Compound & System & Functional & Remark & ¹⁷O quadrupolar coupling constant C_Q [MHz] & EFG asymmetry parameter η \\
\hline
a-InGaZnO$_4$ (cooling rate 3 K/ps) & O atom (bonded to 2 In, 1 Ga and 1 Zn; to 1 In, 1 Ga and 1 Zn without the defect; 2.49 Å from the defect) at interstitial H (charge -1; as H on metal; nearest metals Ga at 1.6 Å, Zn at 2.0 Å, Zn at 2.4 Å, Ga at 3.1 Å and Zn at 3.1 Å) & DFT-r2SCAN & such values missed their lab check; a learned potential made the glass; usually not the lowest form at this charge & 1.70 & 0.64 \\